With ωB97M-V/SMD//B3LYP-D4 with no outer waters, we obtain for CeF3(OH)⁻ (aq) (tetrahedral, doublet) a lowest Wiberg index of any cerium–fluorine bond of 0.63, a WBI_max(Ce–F) of 0.66 and a Ce-OH bond order (Wiberg) of 0.71.
Calculations on [CeF2(H2O)6]⁺ dissolved in water (dodecahedral, doublet) with ωB97M-V/SMD//B3LYP-D4 with no outer waters yield a lowest Wiberg index of any cerium–fluorine bond of 0.68, a WBI_max(Ce–F) of 0.69, a lowest Ce–O(H2O) WBI of 0.23 and a maximum Ce–OH₂ Wiberg bond index of 0.26.